DFT results

| Formula | Symmetry | Case | Functional | Remark | Vacancy–solute binding energy, positive for attraction [eV] |
|---|---|---|---|---|---|
| dinickel silicide (Ni2Si) | Pnma | vacancy-mediated Be diffusion, on Ni's site, paired with a vacancy of Ni, axes b < a < c | DFT (r2SCAN) | not checked against measurements | 0.15 |
| tungsten carbide (WC) | P-6m2 | vacancy-mediated Pd diffusion, on C's site, paired with a vacancy of C | PBEsol on r²SCAN geometries | not checked against measurements; the host rearranges differently round the pair and the lone vacancy | 0.76 |